Calculated properties

compound, space group, case, theory, remark, result
MnP-type IrSi, Pnma, "(100) surface, 11.1 Å film", rev-vdW-DF2, doubtful: it includes the strain energy of another functional's geometry, surface energy per unit area 2.9 J/m²
Ni8GeSi3, Pm, "Zn_Ni center (site 5 of 8), 1 in every 16 substituted", r²SCAN+rVV10, -, electronic DOS in a window of about ±0.4 eV centered on the Fermi energy 0.406 states/eV per atom